Calculated properties

sapphire (Al2O3), Hg atom occupying an Al lattice site, total magnetic moment 1 μB for q = 0 and 0 μB for q = -1 | r2SCAN (remark: the carrier changes its orbital on the way; such barriers missed their lab check, and real ones can be far lower) | Marcus capture barrier (hole capture at charge -1): 0.03 eV